Calculated properties

[DFT-PBE] MgSnSi2O7 [C2]: density ρ = 4.043 g/cm^3, mean nearest-neighbour (NN) spacing = 1.716 Å, length of lattice vector a = 6.562 Å, unit-cell parameter b = 8.477 Å, lattice constant c = 4.727 Å, lattice angle β of the conventional cell = 103.6 deg